Formula  Case  Functional  Remark  Log10 of the uptake rate on H-terminated Si over that on SiO2 (150 °C)  Log10 of the uptake rate on H-terminated Si over that on SiO2 (250 °C)  Log10 of the uptake rate on H-terminated Si over that on SiO2 (350 °C)
Si(100)-(2×1), with one H on each dimer atom versus amorphous SiO2 with 4.1 OH per nm²  initial uptake of methoxo(methyl)bis(methylcyclopentadienyl)hafnium with no inhibitor, precursor at 10 Pa  transition-state theory on ωB97M-V//r²SCAN+rVV10 (no better than guessing on published processes)  r2SCAN+rVV10 missed its lab check on sticking probabilities; first steps on ideal surfaces, not a film's selectivity; one patch of a glass that a learned potential made; the reference surface relaxed to a lower form; the slab has a lower form; this approach missed its lab check on selectivity; uptake on H-terminated Si may be too low  -14.9  -12.0  -10.0